## Ni2Mn3O8 (nickel manganese oxide) in R-3m, rhombohedral, (0001) surface plane
r2SCAN+U results
E_surf: 0.86 J m-2

## MoSr16Si7O32(111) in P1, triclinic
DFT-PBEsol results
E_surf: 0.82 J m-2